Simulation summary

1. a free-standing (001) film of 6 cation layers cut from tetragonal (P42/nmc) ZrO2, indexed on a 3.6 × 3.6 × 5.2 Å cell, with 1 HCl taken up on each face per 26 Å² cell: HSE06 on r2SCAN+rVV10 geometries (remark: not checked against measurements; the film left that phase as it relaxed, and what it became depends on the search; sensitive to the arrangement of H; the k-mesh can miss a band edge) two-surface average ionization energy (IE) 8.58 eV, electron affinity averaged over both surfaces 3.75 eV, calculated band gap (counting any surface states) 4.8 eV
2. free-standing (101) slab of tetragonal (P42/nmc) HfO2 with 8 cation layers, (a, b, c) = (3.6, 3.6, 5.2) Å for indexing, 2:1 F-for-O exchange on both faces, 4 O replaced per face per 45 Å² cell: r2SCAN+rVV10 (remark: the same calculation in HSE06 missed its lab check; it may have no barrier to the lower form; only metastable; the k-mesh can miss a band edge) bulk-based ionization potential (IP) of the surface with higher E_vac 8.26 eV, ionisation energy from the bulk band edge (face with the lower vacuum level) 8.11 eV
3. free-standing (101) slab of tetragonal (P42/nmc) Hf0.5Zr0.5O2 with 6 cation layers, indices based on a 3.6 × 3.6 × 5.2 Å unit cell, layered Hf/Zr ordering, bare surfaces: r2SCAN+rVV10 (remark: the same calculation in HSE06 missed its lab check; the k-mesh can miss a band edge) ionization energy (IE) from the bulk VBM to the mean vacuum level of the two faces 7.62 eV